Calculated properties

Task: estimate the r²SCAN+rVV10 result for ZnCd3Te4 (I-42m).
Answer: calculated density 5.77 g/cm^3, decomposition energy ΔEd (compound minus competing phases) 4 meV per atom and cohesive energy Ec 2.48 eV atom⁻¹

Q: What does r²SCAN give for AlSr2NaP3 (C2/m)?
A: The computed band gap Eg is 0.56 eV.

Task: estimate the the RPA on the bulk modulus (on r²SCAN's orbitals) result for La2Ge2Si (Cmcm).
Answer: random phase approximation (RPA) bulk modulus B 81.5 GPa

Q: What does the RPA on formation and cohesion (on r²SCAN's orbitals) give for Ti6O2N (P-31m)?
A: The RPA cohesive energy is 5.83 eV atom⁻¹.

Q: What does r²SCAN give for Al4NiSrSi2 (P4/mmm)?
A: The tensile strain at maximum stress is 3 % and the ideal tensile strength along the c axis is 2.98 GPa.

Task: estimate the r²SCAN+U result for Fe4Mn2BaO11 (Cc).
Answer: maximum local magnetic moment 3.95 μ_B, net magnetization 0.36 T and energetic preference for ferromagnetism over the lowest-lying alternative ordering -150 meV per magnetic atom

Task: estimate the r²SCAN result for Mn2Sc (Cmcm).
Answer: calculated density 5.12 g/cm^3, decomposition energy ΔEd (compound minus competing phases) 7 meV per atom, cohesive energy Ec 3.63 eV atom⁻¹ and N(EF) 0.76 per eV per atom

Task: estimate the the RPA on the volume (on r²SCAN's orbitals) result for Ir2SrGe2 (I4/mmm).
Answer: V0 (RPA) 18.74 Å³ per atom

Q: What does r²SCAN give for the (01-15) facet of AlCo2Fe2 (R-3m)?
A: The E_surf is 2.40 J m⁻².

Task: estimate the r²SCAN result for Ru4MnSr10O20 (I4/m).
Answer: formation energy -2.44 eV atom⁻¹

Q: What does HSE give for CaSi6N8 (Imm2)?
A: The computed smallest direct gap is 4.84 eV.

Q: What does r²SCAN give for CrBa3Se5 (P6_3/mcm)?
A: The maximum local magnetic moment is 2.90 μ_B, the net magnetization is 0.00 T and the abs(P(EF)) is 0.00 %.

Q: What does r²SCAN+U give for Cr3TlO8 (C2/m)?
A: The B0 is 36 GPa.

Q: What does HSE06, with r²SCAN's spin-orbit correction give for SnPbCa2Te4 (R-3m) (light: sun, lifetime: 1, gap: HSE06, bands: semilocal)?
A: The computed absorber band gap in the cell is 1.11 eV.

Task: estimate the r²SCAN+DMFT at 600 K with a fixed double counting result for Al6FeGe2 (P-62m).
Answer: magnetic-ion PDOS normalized to the total DOS at the poorer DMFT gap edge (0 when the gap is absent or determined by a wide band) 0.00 % and DMFT lasting moment m averaged over the Fe sites 0.14 μ_B

Q: What does r²SCAN give for TaZrN (P4/nmm)?
A: The B0 is 225 GPa.

Task: estimate the r²SCAN+rVV10 result for Ba2CdAs2 (Cmc21).
Answer: calculated density 5.53 g/cm^3, decomposition energy ΔEd (compound minus competing phases) -60 meV per atom and cohesive energy Ec 3.54 eV atom⁻¹

Task: estimate the HSE result for Sr2CuSe2O6Cl2 (P2_1/c).
Answer: computed band gap Eg 3.69 eV

Task: estimate the r²SCAN result for manganese distannide (I4/mcm).
Answer: relative gain in the moments on expanding the lattice by 1% in volume 0.84 %

Q: What does r²SCAN give for AuSiP (R3m)?
A: The B0 is 87 GPa.

Task: estimate the rev-vdW-DF2 result for InAsTe3 (Cmc2_1).
Answer: calculated density 6.29 g/cm^3 and decomposition energy ΔEd (compound minus competing phases) 13 meV per atom

Q: What does r²SCAN give for the (12-31) facet of Cu9Mn3La2As7 (P-6)?
A: The E_surf is 0.85 J m⁻².

Q: What does r²SCAN+U give for the (210) facet of schafarzikite-type NiSb2O4?
A: The E_surf is 0.50 J m⁻².

Task: estimate the r²SCAN result for AlCdCuS3 (Cm).
Answer: B0 76 GPa